Simulation summary

[r²SCAN] NbSn2TeS3Se2 (Cm) (remark: doubtful: it includes the strain energy of another functional's geometry): E_mix (ref. NbSn2S4Se2 and NbSn2Te4Se2, both C2/m) = -1.385 meV per atom